First-principles data

1. gaseous GeCl(NH2)3, name: triaminochlorogermane: G0W0@ωB97X-D3(BJ)//ωB97X-D3(BJ) (remark: not checked against measurements) IE of occupied level 7, numbered from the top with degenerate levels merged 24.5 eV, IE of occupied level 8, numbered from the top with degenerate levels merged 26.7 eV, IE of occupied level 9, numbered from the top with degenerate levels merged 27.5 eV
2. gaseous V(OH), name: hydroxovanadium: G0W0@ωB97X-D3(BJ)//ωB97X-D3(BJ) (remark: not checked against measurements) IE of occupied level 7, numbered from the top with degenerate levels merged 29.3 eV
3. gaseous TaOBr2, name: dibromooxotantalum: G0W0@ωB97X-D3(BJ)//ωB97X-D3(BJ) (remark: not checked against measurements) IE of occupied level 7, numbered from the top with degenerate levels merged 12.9 eV, IE of occupied level 8, numbered from the top with degenerate levels merged 13.2 eV, IE of occupied level 9, numbered from the top with degenerate levels merged 13.5 eV, IE of occupied level 10, numbered from the top with degenerate levels merged 13.6 eV, IE of occupied level 11, numbered from the top with degenerate levels merged 24.2 eV, IE of occupied level 12, numbered from the top with degenerate levels merged 28.0 eV
4. gaseous CuO, name: copper monoxide: G0W0@ωB97X-D3(BJ)//ωB97X-D3(BJ) (remark: not checked against measurements) IE of occupied level 7, numbered from the top with degenerate levels merged 11.4 eV, IE of occupied level 8, numbered from the top with degenerate levels merged 11.9 eV, IE of occupied level 9, numbered from the top with degenerate levels merged 11.9 eV, IE of occupied level 10, numbered from the top with degenerate levels merged 12.2 eV, IE of occupied level 11, numbered from the top with degenerate levels merged 12.6 eV, IE of occupied level 12, numbered from the top with degenerate levels merged 13.1 eV
5. gaseous B(OH)2, name: dihydroxoboron: G0W0@ωB97X-D3(BJ)//ωB97X-D3(BJ) (remark: not checked against measurements) IE of occupied level 7, numbered from the top with degenerate levels merged 17.9 eV, IE of occupied level 8, numbered from the top with degenerate levels merged 20.5 eV, IE of occupied level 9, numbered from the top with degenerate levels merged 32.2 eV, IE of occupied level 10, numbered from the top with degenerate levels merged 32.9 eV
6. gaseous BCl2(OPh), name: dichloro(phenoxy)borane: G0W0@ωB97X-D3(BJ)//ωB97X-D3(BJ) IE of occupied level 7, numbered from the top with degenerate levels merged 12.8 eV, IE of occupied level 8, numbered from the top with degenerate levels merged 13.0 eV, IE of occupied level 9, numbered from the top with degenerate levels merged 13.8 eV, IE of occupied level 10, numbered from the top with degenerate levels merged 14.1 eV, IE of occupied level 11, numbered from the top with degenerate levels merged 15.0 eV, IE of occupied level 12, numbered from the top with degenerate levels merged 15.5 eV
7. gaseous PtBr2(CO)2, name: dibromodicarbonylplatinum: G0W0@ωB97X-D3(BJ)//ωB97X-D3(BJ) (remark: not checked against measurements) IE of occupied level 7, numbered from the top with degenerate levels merged 12.3 eV, IE of occupied level 8, numbered from the top with degenerate levels merged 12.5 eV, IE of occupied level 9, numbered from the top with degenerate levels merged 13.5 eV, IE of occupied level 10, numbered from the top with degenerate levels merged 17.8 eV, IE of occupied level 11, numbered from the top with degenerate levels merged 18.3 eV, IE of occupied level 12, numbered from the top with degenerate levels merged 20.7 eV
8. gaseous Mo(CO)4(PF3), name: tetracarbonyl(trifluorophosphine)molybdenum: G0W0@ωB97X-D3(BJ)//ωB97X-D3(BJ) (remark: not checked against measurements) IE of occupied level 7, numbered from the top with degenerate levels merged 15.4 eV, IE of occupied level 8, numbered from the top with degenerate levels merged 15.6 eV, IE of occupied level 9, numbered from the top with degenerate levels merged 16.1 eV, IE of occupied level 10, numbered from the top with degenerate levels merged 16.1 eV, IE of occupied level 11, numbered from the top with degenerate levels merged 17.4 eV, IE of occupied level 12, numbered from the top with degenerate levels merged 18.4 eV
9. gaseous AsO2(OH), name: hydroxodioxoarsenic: G0W0@ωB97X-D3(BJ)//ωB97X-D3(BJ) IE of occupied level 7, numbered from the top with degenerate levels merged 17.6 eV
10. gaseous triazole, name: 1,2,4-triazole: G0W0@ωB97X-D3(BJ)//ωB97X-D3(BJ) IE of occupied level 7, numbered from the top with degenerate levels merged 16.3 eV, IE of occupied level 8, numbered from the top with degenerate levels merged 19.1 eV
11. gaseous AlCl(SMe), name: chloro(methanethiolato)aluminium: G0W0@ωB97X-D3(BJ)//ωB97X-D3(BJ) (remark: not checked against measurements) IE of occupied level 7, numbered from the top with degenerate levels merged 14.0 eV, IE of occupied level 8, numbered from the top with degenerate levels merged 14.4 eV, IE of occupied level 9, numbered from the top with degenerate levels merged 15.2 eV, IE of occupied level 10, numbered from the top with degenerate levels merged 15.4 eV, IE of occupied level 11, numbered from the top with degenerate levels merged 20.5 eV, IE of occupied level 12, numbered from the top with degenerate levels merged 24.2 eV
12. gaseous SiH(NEt2), name: (diethylamido)hydridosilicon: G0W0@ωB97X-D3(BJ)//ωB97X-D3(BJ) IE of occupied level 7, numbered from the top with degenerate levels merged 14.2 eV, IE of occupied level 8, numbered from the top with degenerate levels merged 14.5 eV, IE of occupied level 9, numbered from the top with degenerate levels merged 15.0 eV, IE of occupied level 10, numbered from the top with degenerate levels merged 15.4 eV, IE of occupied level 11, numbered from the top with degenerate levels merged 16.3 eV, IE of occupied level 12, numbered from the top with degenerate levels merged 17.4 eV
13. gaseous BMe(OMe), name: methoxo(methyl)boron: G0W0@ωB97X-D3(BJ)//ωB97X-D3(BJ) (remark: not checked against measurements) IE of occupied level 7, numbered from the top with degenerate levels merged 14.3 eV, IE of occupied level 8, numbered from the top with degenerate levels merged 14.5 eV, IE of occupied level 9, numbered from the top with degenerate levels merged 16.2 eV, IE of occupied level 10, numbered from the top with degenerate levels merged 17.9 eV, IE of occupied level 11, numbered from the top with degenerate levels merged 22.6 eV, IE of occupied level 12, numbered from the top with degenerate levels merged 23.4 eV
14. gaseous AuMe2(PMe3), name: dimethyl(trimethylphosphine)gold: G0W0@ωB97X-D3(BJ)//ωB97X-D3(BJ) (remark: not checked against measurements) IE of occupied level 7, numbered from the top with degenerate levels merged 10.3 eV, IE of occupied level 8, numbered from the top with degenerate levels merged 10.5 eV, IE of occupied level 9, numbered from the top with degenerate levels merged 11.7 eV, IE of occupied level 10, numbered from the top with degenerate levels merged 12.5 eV, IE of occupied level 11, numbered from the top with degenerate levels merged 12.7 eV, IE of occupied level 12, numbered from the top with degenerate levels merged 12.8 eV
15. gaseous FeBr2(CO)2, name: dibromodicarbonyliron: G0W0@ωB97X-D3(BJ)//ωB97X-D3(BJ) (remark: not checked against measurements) IE of occupied level 7, numbered from the top with degenerate levels merged 10.4 eV, IE of occupied level 8, numbered from the top with degenerate levels merged 11.1 eV, IE of occupied level 9, numbered from the top with degenerate levels merged 11.1 eV, IE of occupied level 10, numbered from the top with degenerate levels merged 11.9 eV, IE of occupied level 11, numbered from the top with degenerate levels merged 12.1 eV, IE of occupied level 12, numbered from the top with degenerate levels merged 12.3 eV
16. gaseous Mo(tBu)Cl5, name: (tert-butyl)pentachloromolybdenum: G0W0@ωB97X-D3(BJ)//ωB97X-D3(BJ) (remark: not checked against measurements) IE of occupied level 7, numbered from the top with degenerate levels merged 12.3 eV, IE of occupied level 8, numbered from the top with degenerate levels merged 12.5 eV, IE of occupied level 9, numbered from the top with degenerate levels merged 12.9 eV, IE of occupied level 10, numbered from the top with degenerate levels merged 13.3 eV, IE of occupied level 11, numbered from the top with degenerate levels merged 13.4 eV, IE of occupied level 12, numbered from the top with degenerate levels merged 13.6 eV
17. gaseous HfCl3(NiPr2), name: trichloro(diisopropylamido)hafnium: G0W0@ωB97X-D3(BJ)//ωB97X-D3(BJ) (remark: not checked against measurements) IE of occupied level 7, numbered from the top with degenerate levels merged 12.3 eV, IE of occupied level 8, numbered from the top with degenerate levels merged 12.6 eV, IE of occupied level 9, numbered from the top with degenerate levels merged 12.7 eV, IE of occupied level 10, numbered from the top with degenerate levels merged 13.1 eV, IE of occupied level 11, numbered from the top with degenerate levels merged 13.3 eV, IE of occupied level 12, numbered from the top with degenerate levels merged 14.0 eV
18. gaseous CF2ClI, name: chlorodifluoroiodomethane: G0W0@ωB97X-D3(BJ)//ωB97X-D3(BJ) IE of occupied level 7, numbered from the top with degenerate levels merged 16.7 eV, IE of occupied level 8, numbered from the top with degenerate levels merged 18.5 eV, IE of occupied level 9, numbered from the top with degenerate levels merged 19.1 eV
19. gaseous CoH2Cl, name: chlorodihydridocobalt: G0W0@ωB97X-D3(BJ)//ωB97X-D3(BJ) (remark: not checked against measurements; a ground state's spin is unsure; a species has a lower, rearranged form) IE of occupied level 7, numbered from the top with degenerate levels merged 13.5 eV, IE of occupied level 8, numbered from the top with degenerate levels merged 24.2 eV
20. gaseous Ir(EtCp), name: (ethylcyclopentadienyl)iridium: G0W0@ωB97X-D3(BJ)//ωB97X-D3(BJ) (remark: not checked against measurements) IE of occupied level 7, numbered from the top with degenerate levels merged 8.2 eV, IE of occupied level 8, numbered from the top with degenerate levels merged 8.4 eV, IE of occupied level 9, numbered from the top with degenerate levels merged 9.6 eV, IE of occupied level 10, numbered from the top with degenerate levels merged 10.2 eV, IE of occupied level 11, numbered from the top with degenerate levels merged 10.5 eV, IE of occupied level 12, numbered from the top with degenerate levels merged 12.3 eV
21. gaseous GaFI, name: fluoroiodogallium: G0W0@ωB97X-D3(BJ)//ωB97X-D3(BJ) (remark: not checked against measurements) IE of occupied level 7, numbered from the top with degenerate levels merged 15.7 eV, IE of occupied level 8, numbered from the top with degenerate levels merged 16.2 eV, IE of occupied level 9, numbered from the top with degenerate levels merged 21.4 eV, IE of occupied level 10, numbered from the top with degenerate levels merged 27.6 eV, IE of occupied level 11, numbered from the top with degenerate levels merged 35.2 eV